trigonal GeBi4Te7 (P-3m1, No. 164), Pt at the Bi position (PtBi) (site 2 of 2), 1 in 12 | r²SCAN+rVV10 | net spin magnetization integrated over the cell: 1 Bohr magnetons | max. atomic spin moment ms: 0.264 Bohr magnetons